Simulation summary

## Ag4Zn (space group Immm)
r2SCAN meta-GGA results
E_form: -0.01 eV/atom

## C18H14N4 (space group No. 2)
r2SCAN+rVV10 results
E_form: 0.10 eV/atom

## WCoNi intermetallic (space group No. 44)
r2SCAN meta-GGA results
E_form: 0.07 eV/atom

## C5H15NO7P2 (space group No. 2)
r2SCAN+rVV10 results
E_form: -0.82 eV/atom

## K4Au2SbAs (space group No. 38)
r2SCAN+rVV10 results
E_form: -0.59 eV/atom

## SrCa2Ga2 intermetallic (space group No. 12)
r2SCAN meta-GGA results
E_form: -0.38 eV/atom

## PrPtSi (space group I41md)
r2SCAN meta-GGA results
E_form: -1.22 eV/atom

## LiAg3Pd3O8 (space group C2/m)
r2SCAN meta-GGA results
E_form: -0.56 eV/atom

## MnF3 (manganese(III) fluoride) (space group No. 55)
r2SCAN+U results
E_form: -2.76 eV/atom
expt.: MnF3 (C2/c): formation enthalpy = -1071 kJ/mol, or -2.775 eV/atom (298.15 K)

## Hf2Ni2Ir4B (hafnium nickel iridium boride) (space group No. 139)
r2SCAN meta-GGA results
E_form: -0.80 eV/atom

## YFe2AlC (yttrium iron aluminum carbide) (space group No. 63)
r2SCAN meta-GGA results
E_form: -0.24 eV/atom

## CaY2Ni4Al2 intermetallic (space group No. 12)
r2SCAN meta-GGA results
E_form: -0.47 eV/atom

## Ni3Pt5 (space group P4/mmm)
r2SCAN meta-GGA results
E_form: -0.12 eV/atom

## Ag9Ge2O8I (space group C2/m)
r2SCAN meta-GGA results
E_form: -0.67 eV/atom

## Ag3AlTe4 (silver aluminum telluride) (space group No. 121)
r2SCAN+rVV10 results
E_form: -0.14 eV/atom

## Na4PbGe2Te6 (space group No. 5)
r2SCAN+rVV10 results
E_form: -0.68 eV/atom

## GdPuSe2 (gadolinium plutonium selenide) (space group No. 166)
r2SCAN+rVV10 results
E_form: -2.01 eV/atom

## Fe2TiCl8 (iron titanium chloride) (space group No. 12)
r2SCAN+U+rVV10 results
E_form: -1.32 eV/atom

## Y3Ni4Ga4 (space group Immm)
r2SCAN meta-GGA results
E_form: -0.60 eV/atom

## Tl3Pb2CeTe6 (thallium lead cerium telluride) (space group No. 12)
r2SCAN+rVV10 results
E_form: -0.63 eV/atom

## Ce2NiF10·8H2O (space group P21/c)
r2SCAN+U+rVV10 results
E_form: -1.99 eV/atom

## Au8InSb4 (gold indium antimonide) (space group No. 2)
r2SCAN meta-GGA results
E_form: -0.01 eV/atom

## CsCu2GeF8 (space group No. 12)
r2SCAN meta-GGA results
E_form: -2.27 eV/atom

## Ba3Pb2TeO9 (space group No. 2)
r2SCAN meta-GGA results
E_form: -2.04 eV/atom